DFT results

[LAK on r2SCAN geometries] InGaZnO4 quenched into the amorphous state at 270 K ps⁻¹, O atom (bonded to 1 In, 1 Ga and 1 Zn; 2.85 Å from the defect) at an O vacancy holding one H (charge -1; as H on metal; the missing O was bonded to 2 In and 2 Zn; nearest metals Zn at 1.9 Å, In at 2.0 Å, In at 2.5 Å, Zn at 2.8 Å and In at 3.5 Å) (remark: such values missed their lab check; a learned potential made the glass; metals trap two of the electrons, and in HSE06 such forms are almost never as stable as charge +1; includes a lasting rearrangement of the glass): electric quadrupole coupling constant C_Q of the O-17 nucleus = 5.29 MHz